Computed values

Task: estimate the r2SCAN meta-GGA result for Bi2FeRuO6 (space group R3) (remark: doubtful: it includes the strain energy of another functional's geometry).
Answer: energy relative to the composition-weighted average of BiRuO3 and BiFeO3 in their R3c forms -27.28 meV/atom